Formula & Space group & Theory & Result \\
\hline
HfTi₂Si & Cmcm & r²SCAN & average Bader volume per Hf atom 18.8 Å^3; average Bader volume per Ti atom 13.8 Å^3; average Bader volume per Si atom 23.2 Å^3 \\
Sc₂MnFe₃ & P6₃/mmc & r²SCAN & imaginary part of the interband dielectric function at 3 eV 15; imaginary part of the interband dielectric function at 5 eV 7.7 \\
MgIn₆Bi & C2/m & r²SCAN & second-order elastic constant C11 49.4 GPa; second-order elastic constant C12 33.3 GPa; second-order elastic constant C13 21.6 GPa; second-order elastic constant C22 55.9 GPa; second-order elastic constant C23 34.0 GPa; second-order elastic constant C33 56.8 GPa \\
perovskite EuScO₃ & - & r²SCAN & average Bader volume per Eu atom 15.1 Å^3; average Bader volume per Sc atom 8.1 Å^3; average Bader volume per O atom 13.3 Å^3 \\